When one impact of a neutral 8 eV He atom on bare W(100) surface (0° off-normal, 0 K slab, initial line of flight 1.08 Å from W in the top layer and 1.44 Å from W at z = 1.5 Å, depth z positive into the slab from the outermost host atom) is calculated with r2SCAN molecular dynamics (remark: one trajectory, not a mean), the kinetic energy of the projectile (at 23.5 fs) is 4.14 eV, the kinetic energy of the projectile (at 34.1 fs) is 3.65 eV, the kinetic energy of the projectile (at 38.4 fs) is 6.24 eV, the kinetic energy of the projectile (at 42 fs) is 7.01 eV and the kinetic energy of the projectile (at 49 fs) is 7.29 eV. When one impact of a neutral 5 eV F atom on bare Cu(111) surface (normal incidence, aimed 0.1 Å from the topmost Cu atom, impact parameters 0.10 Å to top-layer Cu and 1.36 Å to Cu lying 2.1 Å below the top, slab temperature 0 K, depth measured from the topmost host atom (negative above it)) is calculated with r2SCAN molecular dynamics (remark: the total energy wasn't well conserved; one trajectory, not a mean), the kinetic energy of the projectile (at 54.6 fs) is 1.72 eV and the kinetic energy of the projectile (at 70.7 fs) is 1.28 eV. When one impact of a neutral 50 eV Ar atom on clean Si(100)-p(2×2) with buckled dimers (incident at 55° from the normal, on a line that passes 0.80 Å from Si at the top and 1.31 Å from Si 1.4 Å below the top, slab at 0 K, depths below the host's highest atom, negative above it) is calculated with r2SCAN molecular dynamics (remark: one trajectory, not a mean), the kinetic energy of the projectile (at 0.8 fs) is 50.02 eV, the kinetic energy of the projectile (at 5 fs) is 49.86 eV, the kinetic energy of the projectile (at 9.2 fs) is 49.00 eV, the kinetic energy of the projectile (at 13.5 fs) is 46.41 eV, the kinetic energy of the projectile (at 18 fs) is 35.59 eV and the kinetic energy of the projectile (at 19 fs) is 31.73 eV. We ran r2SCAN molecular dynamics on one impact of a neutral 5 eV Ar atom on graphite(0001) (incident at 60° from the normal, on a line that passes 1.80 Å from C at the top and 0.95 Å from C at the top, slab at 0 K, depths below the host's highest atom, negative above it) (remark: the total energy wasn't well conserved; one trajectory, not a mean) and found that its kinetic energy of the projectile (at 72.8 fs) is 3.61 eV, its kinetic energy of the projectile (at 88.4 fs) is 3.61 eV, its kinetic energy of the projectile (at 104 fs) is 3.74 eV, its kinetic energy of the projectile (at 119.6 fs) is 3.81 eV, its kinetic energy of the projectile (at 150.7 fs) is 3.84 eV and its kinetic energy of the projectile (at 166.3 fs) is 3.85 eV. We ran r2SCAN molecular dynamics on one impact of a neutral 6.8 eV Xe atom on bare Pt(111) surface (incident axis tilted 30° from the surface normal, two top-layer Pt atoms 0.92 and 1.86 Å off axis, slab T = 0 K, depth from the top host atom (+ below, − above)) (remark: one trajectory, not a mean) and found that its kinetic energy of the projectile (at 1.3 fs) is 6.80 eV, its kinetic energy of the projectile (at 24.1 fs) is 6.85 eV, its kinetic energy of the projectile (at 44.5 fs) is 6.85 eV, its kinetic energy of the projectile (at 65.2 fs) is 6.53 eV, its kinetic energy of the projectile (at 86.9 fs) is 5.15 eV and its kinetic energy of the projectile (at 113.9 fs) is 1.72 eV. We ran r2SCAN molecular dynamics on one impact of a neutral 25 eV Ar atom on fluorinated monoclinic HfO2(-111) with 18.3 × 10¹⁴ F atoms/cm² (incident along the normal, aimed at a point 0.1 Å from the middle of the widest gap between the top atoms, on a line that passes 1.73 Å from F 1.0 Å above the top and 1.85 Å from F 0.3 Å above the top, slab at 0 K, depths below the host's highest atom, negative above it) (remark: one trajectory, not a mean) and found that its kinetic energy of the projectile (at 1.2 fs) is 25.03 eV, its kinetic energy of the projectile (at 7.1 fs) is 25.01 eV, its kinetic energy of the projectile (at 13 fs) is 24.61 eV, its kinetic energy of the projectile (at 19.1 fs) is 22.63 eV, its kinetic energy of the projectile (at 25.6 fs) is 14.29 eV and its kinetic energy of the projectile (at 30.4 fs) is 3.56 eV.